Crystal  Case  Functional  Remark  ΔG°(25 °C) [kJ/mol]
aqueous conversion of [Sc(C5H7O2)(H2O)5]²⁺ (capped trigonal prismatic, singlet, ligand bound by 2 carbonyl O) to [Sc(C5H7O2)(H2O)4]²⁺ (octahedral, singlet, ligand bound by 2 carbonyl O)  balanced by liquid water; ligand, in any protonation state: acetylacetonate  PBE0-D3(BJ)/SMD//B3LYP-D4 with no outer waters  not checked against measurements  -7.9
aqueous conversion of [Al(C2H3O2)2(H2O)4]⁺ (octahedral, singlet, ligand bound by 2 carboxyl O) to [Al(C2H3O2)2(H2O)3]⁺ (octahedral, singlet, ligand bound by 3 carboxyl O)  balanced by liquid water; ligand, in any protonation state: acetate  PBE0-D3(BJ)/SMD//B3LYP-D4 with no outer waters  not checked against measurements  10.0
aqueous conversion of [In(C7H6N2)(OH)(H2O)4]²⁺ (octahedral, singlet, ligand bound by 1 ring N, protonated at ring N) to [In(C7H6N2)(OH)(H2O)3]²⁺ (trigonal bipyramidal, singlet, ligand bound by 1 ring N, protonated at ring N)  balanced by liquid water; ligand, in any protonation state: benzimidazole  LC-ωPBE-D3(BJ)/SMD//B3LYP-D4 with no outer waters  not checked against measurements  13.0
aqueous conversion of [Fe(C2H6O7P2)(OH)(H2O)3] (octahedral, sextet, ligand bound by 2 phosphoryl O, protonated at alcohol O and phosphoryl O ×2) to [Fe(C2H5O7P2)(H2O)4] (octahedral, sextet, ligand bound by 2 phosphoryl O, protonated at alcohol O and phosphoryl O)  balanced by liquid water; ligand, in any protonation state: 1-hydroxyethane-1,1-diphosphonate  LC-ωPBE-D3(BJ)/SMD//B3LYP-D4 with no outer waters  not checked against measurements  11.7
aqueous conversion of [Fe(CH2N5)(H2O)5]⁺ (octahedral, quintet, ligand bound by 1 ring N) to [Fe(CH2N5)(H2O)4]⁺ (trigonal bipyramidal, quintet, ligand bound by 1 ring N)  balanced by liquid water; ligand, in any protonation state: 5-aminotetrazolate  ωB97M-V/SMD//B3LYP-D4 with no outer waters  not checked against measurements  11.5
aqueous conversion of [BaF(H2O)7]⁺ (distorted dodecahedral, singlet) to [BaF(H2O)6]⁺ (capped trigonal prismatic, singlet)  reaction balanced with liquid water  LC-ωPBE-D3(BJ)/SMD//B3LYP-D4 with no outer waters  not checked against measurements  11.6
the aqueous conversion of [Pb(C6H4N3)(H2O)5]⁺ (roughly pentagonal pyramidal, singlet, ligand bound by 1 ring N) to [Pb(C6H4N3)(H2O)4]⁺ (square pyramidal, singlet, ligand bound by 1 ring N)  balanced by liquid water; ligand, in any protonation state: benzotriazole  LC-ωPBE-D3(BJ)/SMD//B3LYP-D4 with no outer waters  not checked against measurements  -14.8
aqueous conversion of [TiOCl2(H2O)3] (distorted octahedral, singlet) to [TiOCl2(H2O)2] (square pyramidal, singlet)  reaction balanced with liquid water  LC-ωPBE-D3(BJ)/SMD//B3LYP-D4 with no outer waters  not checked against measurements; a structure keeps a stray imaginary mode  1.3